Computed values

Q: What does r²SCAN give for an O atom (bonded to 4 In; 2.80 Å from the defect) at interstitial H (charge -1; as a hydroxyl; nearest metals Ga at 2.5 Å, In at 2.6 Å, In at 2.7 Å, Ga at 2.8 Å and In at 3.5 Å) in amorphous InGaO_x (In/Ga = 2/1) (remark: such values missed their lab check; a learned potential made the glass; it may ionize in a larger cell; metals trap two of the electrons, and in HSE06 such forms are almost never as stable as charge +1)?
A: The C_Q (e²qQ/h) of ¹⁷O is 3.48 MHz and the quadrupole asymmetry parameter η is 0.53.

Q: What does optB88-vdW//rev-vdW-DF2 give for the reaction Ir(cod)(Cp)* → Ir(Cp)* + cod* on Ir(211) (cod: 1,5-cyclooctadiene) (remark: this method puts whole depositions too far uphill; an adsorbate's ring lies on the surface, and has nearly left its metal)?
A: The energy of reaction with all species adsorbed separately is -1.63 eV.

Task: estimate the HSE06 on r²SCAN geometries result for an O atom (bonded to 1 Ga and 3 Zn; 3.35 Å from the defect) at an O vacancy (charge 0; the missing O was bonded to 2 Ga and 2 Zn; nearest metals Ga at 1.5 Å, Zn at 1.6 Å, Zn at 2.3 Å, Ga at 2.7 Å and Ga at 3.5 Å) in amorphous In-Ga-Zn oxide (In:Ga:Zn = 1:3:6) (remark: such values missed their lab check; a learned potential made the glass; the sign means little, as η is near 1).
Answer: C_Q (e²qQ/h) of ¹⁷O -2.16 MHz

Task: estimate the optB88-vdW//rev-vdW-DF2 result for SiH3 adsorbed on Rh(111) precovered with 11.9 F per nm² (1.01 nm² cell) (remark: the same calculation in rev-vdW-DF2 missed its lab check on clean surfaces; an adsorbed state may be short-lived).
Answer: energy of formation from SiH4(g) and H2(g) -0.45 eV